First-principles data

amorphous silicon lanthanum oxide (Si0.62La0.38O1.81) was studied in r2SCAN+rVV10 (remark: a learned potential made the glass), where its average Born effective charge of La equals 3.99 e, its average Born effective charge of O equals -1.95 e and its average Born effective charge of Si equals 3.23 e.

amorphous Si28.2B7La6.2O23.4N35.2 was studied in r2SCAN+rVV10 (remark: a learned potential made the glass), where its average Born effective charge of B equals 2.00 e, its average Born effective charge of La equals 4.02 e, its average Born effective charge of N equals -2.35 e, its average Born effective charge of O equals -2.01 e and its average Born effective charge of Si equals 3.24 e.

amorphous Si52Al30Y18 oxide was studied in r2SCAN+rVV10 (remark: a learned potential made the glass), where its average Born effective charge of Al equals 2.76 e, its average Born effective charge of O equals -1.79 e, its average Born effective charge of Si equals 3.23 e and its average Born effective charge of Y equals 3.60 e.

Within r2SCAN+rVV10, amorphous tin indium silicon oxide (Sn0.38In0.32Si0.3O1.84) (remark: a learned potential made the glass) is found to have an average Born effective charge of In of 3.28 e, an average Born effective charge of O of -1.93 e, an average Born effective charge of Si of 3.33 e and an average Born effective charge of Sn of 3.96 e.

Within r2SCAN+rVV10, amorphous Si90Mg10 oxynitride with 16% N (remark: a learned potential made the glass) is found to have an average Born effective charge of Mg of 2.03 e, an average Born effective charge of N of -2.01 e, an average Born effective charge of O of -1.71 e and an average Born effective charge of Si of 3.21 e.

Within r2SCAN+rVV10, amorphous Ta61Ti39 oxide (remark: a learned potential made the glass) is found to have an average Born effective charge of O of -2.59 e, an average Born effective charge of Ta of 6.43 e and an average Born effective charge of Ti of 5.19 e.

amorphous Se-Sb-As (33 at.% Sb and 17 at.% As, balance Se) was studied in r2SCAN+rVV10 (remark: a learned potential made the glass), where its average Born effective charge of As equals 0.44 e, its average Born effective charge of Sb equals 2.95 e and its average Born effective charge of Se equals -2.10 e.

Within r2SCAN+rVV10, amorphous germanium silicon titanium tantalum oxide (Ge0.32Si0.26Ti0.22Ta0.2O2.1) (remark: a learned potential made the glass) is found to have an average Born effective charge of Ge of 3.58 e, an average Born effective charge of O of -1.99 e, an average Born effective charge of Si of 3.66 e, an average Born effective charge of Ta of 5.53 e and an average Born effective charge of Ti of 4.46 e.

amorphous aluminum titanium tellurium oxide (Al0.72Ti0.15Te0.13O1.64) was studied in r2SCAN+rVV10 (remark: a learned potential made the glass), where its average Born effective charge of Al equals 2.94 e, its average Born effective charge of O equals -2.00 e, its average Born effective charge of Te equals 4.11 e and its average Born effective charge of Ti equals 4.21 e.

amorphous tantalum barium titanium niobium oxide (Ta0.52Ba0.19Ti0.17Nb0.12O2.13) was studied in r2SCAN+rVV10 (remark: a learned potential made the glass), where its average Born effective charge of Ba equals 2.92 e, its average Born effective charge of Nb equals 5.61 e, its average Born effective charge of O equals -2.39 e, its average Born effective charge of Ta equals 5.99 e and its average Born effective charge of Ti equals 4.97 e.

amorphous indium aluminum tin oxide (In0.5Al0.27Sn0.23O1.615) was studied in r2SCAN+rVV10 (remark: a learned potential made the glass), where its average Born effective charge of Al equals 2.86 e, its average Born effective charge of In equals 3.28 e, its average Born effective charge of O equals -2.06 e and its average Born effective charge of Sn equals 3.97 e.

Within r2SCAN+rVV10, amorphous hafnium lutetium aluminum oxide (Hf0.73Lu0.16Al0.11O1.865) (remark: a learned potential made the glass) is found to have an average Born effective charge of Al of 3.03 e, an average Born effective charge of Hf of 4.89 e, an average Born effective charge of Lu of 3.81 e and an average Born effective charge of O of -2.41 e.

amorphous Ge-Se-In (34 at.% Se and 19 at.% In, balance Ge) was studied in r2SCAN+rVV10 (remark: a learned potential made the glass), where its average Born effective charge of Ge equals 0.64 e, its average Born effective charge of In equals 2.89 e and its average Born effective charge of Se equals -2.50 e.

amorphous Si48Ba29Nb23 oxide was studied in r2SCAN+rVV10 (remark: a learned potential made the glass), where its average Born effective charge of Ba equals 2.74 e, its average Born effective charge of Nb equals 4.76 e, its average Born effective charge of O equals -1.91 e and its average Born effective charge of Si equals 3.29 e.

amorphous S-Ge (41 at.% Ge, balance S) was studied in r2SCAN+rVV10 (remark: a learned potential made the glass), where its average Born effective charge of Ge equals 2.39 e and its average Born effective charge of S equals -1.66 e.

amorphous B0.549C0.451:H (18 at.% H, density 2.397 g/cm³) was studied in r2SCAN+rVV10 (remark: a learned potential made the glass; the glass is under strong stress), where its average Born effective charge of B equals 0.86 e, its average Born effective charge of C equals -0.99 e and its average Born effective charge of H equals -0.11 e.